According to r2SCAN ΔSCF on r2SCAN+rVV10 geometries, a surface Rh atom (bonded to 9 Rh, and to Cl of the adsorbate; level with the adsorbate-free surface's top heavy atom; one of 6 alike) beside reacted WCl6 (split into Cl5W (on Rh) and Cl (on Rh)) on bare Rh(111) (coverage 1.01 per nm²) (remark: its lab check passed, but had no case like this; other products may be lower) has an EB(Rh 3d5/2) (EF = 0, calibrated to one experimental line) of 306.88 eV, a Rh 3d5/2 core-level shift with respect to the substrate line of -0.34 eV, an initial-state term of ΔEB(Rh 3d5/2) relative to the substrate line of -0.41 eV and a final-state term of ΔEB(Rh 3d5/2) relative to the substrate peak of 0.07 eV.